Calculated properties

1. WSi2 (I4/mmm), free-standing 0.95 nm diameter [110] nanowire, 24 atoms per repeat, as W8Si16: PBEsol on rescaled r2SCAN geometries (remark: this method missed its lab check on elements' work functions; partly reconstructed from the ideal cut) electron work function 4.37 eV
2. bare (100) face of TiN, full inhibitor layer of methoxytrimethylsilane (bound by SiMe3(OMe) → SiC4H11O* + ½ H2), grafting density 2.2 molecules/nm², 1.78 nm² simulation cell: r2SCAN+rVV10 (remark: its electronic state is in doubt; this layer may not form) E$_{vac}$ − E$_{F}$ 2.77 eV
3. Mo (Im$\bar{3}$m), self-supporting film (orientation (100), thickness 0.63 nm), 4 layers of atoms, upper face decorated with ordered hydrogen adatoms at an areal density of 10.1 nm⁻²: r2SCAN meta-GGA (remark: this method missed its lab check on elements' work functions) average work function of the top and bottom surfaces 4.20 eV
4. adsorbed layer of O atoms on Si-terminated NbSi$_{2}$(10$\bar{1}$2), in-plane cell area 1.53 nm²: rev-vdW-DF2 (remark: the surface itself rearranges) work function at an adsorbate density of 11.7 nm⁻² 5.60 eV, average Bader charge per adsorbate at a coverage of 11.7 nm⁻² -1.52 e, work function at an adsorbate density of 13.7 nm⁻² 5.90 eV, average Bader charge per adsorbate at a coverage of 13.7 nm⁻² -1.53 e, work function at an adsorbate density of 15.6 nm⁻² 5.67 eV, average Bader charge per adsorbate at a coverage of 15.6 nm⁻² -1.53 e
5. TaAs (I41md), free-standing 0.59 nm thick (001) film, 4 atomic layers, unlike faces with the top one Ta-terminated: r2SCAN meta-GGA (remark: this method missed its lab check on elements' work functions; magnetic here, unlike the bulk, perhaps spuriously) average work function of the top and bottom surfaces 4.40 eV
6. W (Im$\bar{3}$m), freestanding [111]-oriented nanowire, 0.61 nm in diameter,, periodic cell containing 5 atoms: PBEsol on rescaled r2SCAN geometries (remark: this method missed its lab check on elements' work functions) electron work function 4.39 eV
7. adlayer of atomic Al on Al-terminated θ-CuAl2(001), in-plane cell area 1.46 nm²: rev-vdW-DF2 (remark: lies above a mixture of thinner and denser layers in rev-vdW-DF2) work function at an adsorbate density of 2.7 nm⁻² 4.35 eV, average Bader charge per adsorbate at a coverage of 2.7 nm⁻² 0.13 e, work function at an adsorbate density of 5.5 nm⁻² 4.29 eV, work function at an adsorbate density of 8.2 nm⁻² 4.28 eV, average Bader charge per adsorbate at a coverage of 8.2 nm⁻² 0.08 e
8. CW (P$\bar{6}$m2), self-supporting film (orientation (10$\bar{1}$0), thickness 1.26 nm), asymmetric slab of 10 atomic layers, C-terminated top surface: RPBE on rescaled r2SCAN geometries (remark: this method missed its lab check on elements' work functions) average work function of the top and bottom surfaces 5.19 eV
9. an adlayer of Al(CH3) on Co(0001), 0.85 nm² cell: rev-vdW-DF2 work function at an adsorbate density of 9.4 nm⁻² 4.37 eV, average Bader charge per adsorbate at a coverage of 9.4 nm⁻² 1.04 e, work function at an adsorbate density of 10.6 nm⁻² 4.46 eV, average Bader charge per adsorbate at a coverage of 10.6 nm⁻² 0.99 e
10. SiCl/Ru(0001), in-plane cell area 1.02 nm²: rev-vdW-DF2 (remark: at best metastable in rev-vdW-DF2) work function at an adsorbate density of 12.8 nm⁻² 5.15 eV, average Bader charge per adsorbate at a coverage of 12.8 nm⁻² 0.39 e
11. CH$_{3}$C-covered Si-terminated IrSi(011) (cell axes b < a < c), in-plane cell area 1.57 nm²: rev-vdW-DF2 (remark: the surface itself rearranges) work function at an adsorbate density of 7.6 nm⁻² 3.59 eV, average Bader charge per adsorbate at a coverage of 7.6 nm⁻² -0.95 e, work function at an adsorbate density of 8.9 nm⁻² 3.50 eV, average Bader charge per adsorbate at a coverage of 8.9 nm⁻² -0.86 e, work function at an adsorbate density of 9.5 nm⁻² 3.36 eV, average Bader charge per adsorbate at a coverage of 9.5 nm⁻² -0.82 e
12. pseudomorphic Al overlayer on clean ZrN(100), 1 ML coverage: r2SCAN+rVV10 E$_{vac}$ − E$_{F}$ 3.34 eV, d$_{min}$(first layer–N_sub) 2.01 angstrom, Bader atomic charge averaged over the first layer 0.28 e, magnitude of the Hirshfeld spin moment per top-layer atom 0.00 μB